Formula; Case; Functional; Remark; Result
Si-terminated fluorite NiSi2(111) with one adsorbed Ti atom per cell; cut with its top layer 0.78 Å above the next (Ni) layer, 151 Å² surface cell; r²SCAN + Boltzmann transport; this method missed its lab check on pure metals; "diffuseness 1 - p of electron scattering (share of drift momentum lost, 0 if specular) 0.598; added resistivity times thickness per surface of a thick film 18.14 μΩ cm nm; diffuse-scattering cross-section per defect 15.5 Å²; rise in resistivity times thickness over the clean surface's, scaled to one defect per nm² 4.70 μΩ cm nm"
wurtzite ZnO with Be on 25% of the cation sites; (0001) film at 0% biaxial strain, one quasi-random Zn36Be12O48 cell; r²SCAN+rVV10; -; "mean Born effective charge of Zn (perpendicular to c) 2.03 e; mean Born effective charge of Zn (along c) 2.11 e; mean Born effective charge of Be (perpendicular to c) 1.94 e; mean Born effective charge of Be (along c) 1.95 e; mean Born effective charge of O (perpendicular to c) -2.01 e; mean Born effective charge of O (along c) -2.07 e"
Ti_ad on free-standing ML 2H-MoS2; -; rev-vdW-DF2; not checked against measurements; formation energy when neutral (from hcp Ti) 1.82 eV
the reaction Co(tmeda)(C2H5)Cl* + H* → Co(tmeda)Cl* + C2H6* on Al/Co-terminated CoAl(110); tmeda: tetramethylethylenediamine; optB88-vdW//rev-vdW-DF2; "the same calculation in rev-vdW-DF2 missed its lab check; the program warned about an electronic state"; activation barrier from the separately adsorbed reactants 1.01 eV